DFT results

Compound, Theory, Remark, Result
Nb3Pb on an AlGaN2 (0001) substrate, r²SCAN with HSE06 band edges, this method failed its lab check, n-type Schottky barrier 1.30 eV; p-type Schottky barrier 2.88 eV
LaMg2 (100)/Li (100) junction, r²SCAN+rVV10, -, interfacial work of separation 1.25 J/m^2; shortest nearest-neighbour distance across the interface 2.74 Å; junction contact potential 0.19 eV
Rh (110)/InPO4 (112) Schottky contact, r²SCAN+rVV10 with HSE06 band edges, this method failed a lab check: a barrier's change between two metals on one substrate, n-type Schottky barrier 1.39 eV; p-type Schottky barrier 3.14 eV
V6C5 (0001)/SrCO3 (100) junction, r²SCAN+rVV10, this method failed a lab check: work of separation, interfacial work of separation 0.88 J/m^2
NbC (100)–1L SnS interface, r²SCAN+rVV10, -, ideal work of separation (unrelaxed) 0.767 J/m^2; interlayer distance 2.906 Å; contact work function 3.722 eV; sheet-induced vacuum level shift 0.003 eV
"InGaAs (12.5% In)/GaAs interface, pseudomorphic on GaAs(001)", HSE06 + SOC, -, conduction band discontinuity ΔE_c (positive if higher in GaAs) 0.151 eV; valence band discontinuity ΔE_v (positive if higher in In0.125Ga0.875As) 0.064 eV; calculated band gap of In0.125Ga0.875As 1.089 eV; calculated band gap of GaAs 1.304 eV
FeNi3 (110)/ScPtSb (110) junction, r²SCAN+rVV10, -, shortest nearest-neighbour distance across the interface 2.45 Å; interface dipole potential step ΔV 0.26 eV
TaSe3 (10-1)/YInO3 (11-20) Schottky contact, r²SCAN+rVV10 with HSE06 band edges, this method failed a lab check: a barrier's change between two metals on one substrate, n-type Schottky barrier 2.06 eV; p-type Schottky barrier 1.51 eV